harmonic transition-state theory on RPBE//rev-vdW-DF2 gives the elementary step Al(Me-amd)(CH3)* → Al(CH3)* + Me-amd* on the Co(0001) surface (Me-amd: N,N'-dimethylacetamidinate) a log10 of the forward rate constant in s⁻¹ (200 °C) of 7.7, a log10 of the forward rate constant in s⁻¹ (300 °C) of 8.5, a log10 of the forward rate constant in s⁻¹ (400 °C) of 9.0 and a log10 of the backward rate constant in s⁻¹ (300 °C, per site at unit coverages) of 9.8.
r2SCAN+rVV10 gives the etch step (*Ge)3GeI + HI(g) → (*Ge)2GeI2 + *GeH (HI breaking the Ge-Ge back bond) on mono-H-terminated Ge(111), one H per top-layer Ge (1.25 nm² supercell) (remark: not checked against measurements) an adsorption energy before reaction (negative if bound) of -0.23 eV and a reaction energy (from the separated reactants to the product, at the best site found) of 0.66 eV.
r2SCAN+rVV10//rev-vdW-DF2 predicts that an adlayer of atomic Ni on Al-terminated Ni2Al3(10-11) (1.21 nm² cell) (remark: not checked against measurements; lies above a mixture of thinner and denser layers in rev-vdW-DF2; may include the slab's own magnetism) has a mean formation energy per adsorbate (14.9 per nm², against Ni(s)) of 0.05 eV and a mean formation energy per adsorbate (16.5 per nm², against Ni(s)) of 0.06 eV.
HSE06 predicts that Cr on Zn's site in wurtzite ZnO [P63mc] (charge +1, spin 3/2, about Cs symmetry, nucleus: O with 1 Cr at 1.89 Å and 3 Zn at 2.04 Å, 1.89 Å from the atom with the most spin) has an isotropic ¹⁷O hyperfine coupling a of 2.22 MHz, an axial ¹⁷O hyperfine coupling b (A∥ = a + 2b) of 2.99 MHz, a quadrupole coupling eQVzz/h of ¹⁷O of -1.56 MHz, a field-gradient asymmetry η of 0.20, a net spin on the atom (in its Voronoi cell) of 0.031 electrons and a net s spin on the atom (in its PAW sphere) of -0.001 electrons.